Simulation summary

Compound; Space group; Theory; Remark; Direct optical absorption onset E_onset at 10 μm⁻¹ [eV]
K4AmO4; C2/m, #12; r²SCAN shifted to the HSE06 gap; -; 2.80
SrRuO3; Cmcm, #63; r²SCAN shifted to the HSE06 gap; -; 2.74
Na2PbPuS4; P2/m, #10; r²SCAN shifted to the HSE06 gap; -; 2.96
NaCaFe2Si4O12; P1, #1; r²SCAN+U shifted to the HSE06 gap; -; 4.41
Cs4FeSe4; P42/nmc; r²SCAN+rVV10 shifted to the HSE06 gap; -; 1.45
NiMn2O8; P-3; r²SCAN+U+rVV10 shifted to the HSE06 gap; -; 2.74
CsMn3O6; C2; r²SCAN+U shifted to the HSE06 gap; -; 4.36
Cr(Se2O5)(HSeO3); P21/c, #14; r²SCAN+U shifted to the HSE06 gap; -; 5.18
Li2TlMnCl8; P-1, #2; r²SCAN+U shifted to the HSE06 gap; -; 3.78
K2Dy2PaS6; C2/m; r²SCAN+rVV10 shifted to the HSE06 gap; 4f levels left out; 4.70
ordered VI0.5Br2.5; P1, #1; r²SCAN+U+rVV10 shifted to the HSE06 gap; -; 3.00
Cs2CoNbS4; P-1, #2; r²SCAN+rVV10 shifted to the HSE06 gap; -; 3.93